Calculated properties

Formula  Space group  Case  Functional  Remark  Surface energy [J/m²]
Al2CuRu  Fm-3m  (110) surface plane, d_slab = 4.2 Å  r2SCAN meta-GGA  -  1.69
Ag2Se  Pnma  (100) surface, 10.5 Å film  DFT-LDA  doubtful: it includes the strain energy of another functional's geometry  0.42
Pd4W  I4/m  (001) surface plane, d_slab = 3.8 Å  PET-OMat-S (machine-learned potential)  -  1.82
Cl6Cs2HgPd  I4/mmm  (100) surface plane, d_slab = 7.4 Å  optB88-vdW  doubtful: it includes the strain energy of another functional's geometry  0.30